Simulation summary

Formula & Case & Theory & Remark & Result \\
\hline
Cl on O's site in amorphous In-Ga oxide (In:Ga = 3:1) & - & HSE & a learned potential made the glass; not checked against measurements; a lower hop is often missed; one hop doesn't show how mobile it is & standard deviation over sites of the lowest single-hop barrier (charge +1, Cl moves to another place) 0.49 eV \\
third transition state in the aqueous cleavage of the Si-N bond of Si(NHSiH3)F2-NHSiH3 (a cluster model of silicon nitride) by HF with HCl & 3 further explicit waters, etchant at 1 mol/L, its parts already together, associative path; at this point: Si-O forms & ωB97M-V/SMD//B3LYP-D4 & - & Si-N Wiberg bond order (bond to the leaving group) 0.55; intrinsic atomic orbital charge on the central Si 1.97 e; intrinsic atomic orbital charge on the leaving N -0.96 e; Si-O Wiberg bond order (forming bond) 0.05 \\
oxidation of the Si–Ge bond in SiGe (modeled by the cluster Si(OH)$_3$-GeH$_3$) by H$_2$O$_2$ combined with HF in aqueous solution & 3 extra explicit H2O, preassociated etchant at 1 mol/L, multistep oxidation & ωB97M-V/C-PCM//B3LYP-D4 & this method missed its lab check; in ωB97M-V/SMD it lies below a neighboring minimum, so is no barrier from that side & Gibbs energy of the first transition state relative to the separated reactants (Si-O forms and H transfer, 25 °C) 74.2 kJ/mol \\
cleavage of AlH(CH$_3$)Cl* into AlH(CH$_3$)* and Cl* on Al/Cu-terminated η2-CuAl(001) (setting with b shortest and a longest) & - & RPBE//rev-vdW-DF2 & this method puts whole depositions too far uphill & reaction energy (each species adsorbed separately) -0.06 eV \\